Simulation summary

Within DFT-PBEsol, a nanosheet of GaTe (under an in-plane biaxial strain of +1.5%) is found to have an energy relative to the unstrained cell of 3.669 meV/atom and a mean in-plane stress, positive in tension of 1.110 N/m. tetragonal SnWO5 (#107) was studied in DFT-PBE, where its volume equals 19.0 Å³/atom. Within MACE-MPA-0 (machine-learned potential), rhombohedral SrCeH6 (#166) is found to have an energy of formation of -0.52 eV/atom. Within PET-MAD-S 1.6 (machine-learned potential), hexagonal TiWN2 (#187) (P-6m2-type order, 8% pairs of dissimilar atoms) is found to have an energy of formation of -1.04 eV/atom. orthorhombic Hf2Mo2CN (#65) ((010)-plane biaxial strain: +3%, cell clamped out of plane) was studied in DFT-PBEsol, where its density of states within about 0.2 eV of the Fermi level equals 0.661 states/eV per atom, its energy relative to the unstrained cell equals 43.72 meV/atom and its mean in-plane stress, positive in tension equals 15.85 GPa. Within DFT-PBE, monoclinic HfTi3Si3Ge (#6) ((010)-plane biaxial strain: +3.6%, cell clamped out of plane) is found to have a density of states within about 0.2 eV of the Fermi level of 0.368 states/eV per atom, an energy relative to the unstrained cell of 37.56 meV/atom and a mean in-plane stress, positive in tension of 9.790 GPa. Within vdW-DF-cx, tetragonal RhPtPb4 (#97) (+6.75% [001]/[110] shear strain) is found to have a density of states within about 0.2 eV of the Fermi level of 0.585 states/eV per atom. LiBeP (P4/nmm) (on the lattice of LiBeAs) was studied in PET-OMat-S (machine-learned potential), where its shear modulus (Hill average) equals 33.09 GPa, its Young's modulus (Hill average) equals 77.99 GPa, its elastic constant C11 equals 120.9 GPa, its elastic constant C12 equals 0.06 GPa, its elastic constant C13 equals 10.82 GPa and its elastic constant C33 equals 81.94 GPa. monoclinic Th2FeS5 (#15) (ferromagnetic (001) sheets with alternating magnetization) was studied in DFT-PBEsol, where its volume equals 20.4 Å³/atom. Within DFT-PBEsol, cubic PbCaHfSnO6 (#216) is found to have a lattice constant a of 8.132 Å, a density of 7.911 g/cm³ and a mean distance to the nearest neighbour of 2.200 Å. hexagonal VCrN2 (#194) was studied in DFT-PBE (remark: doubtful), where its density equals 6.507 g/cm³, its mean distance to the nearest neighbour equals 2.038 Å, its lattice constant a equals 2.722 Å, its lattice constant c equals 10.42 Å and its mean distance from the Cr site to its 6 nearest neighbours equals 2.035 Å. Within DFT-PBE, HfSiC2 (P3m1) (+2.25% shear strain between [1-100] and [0001]) (remark: doubtful) is found to have a mean electronic relative permittivity of 11.32 and a long-wavelength refractive index (mean over directions) of 3.364.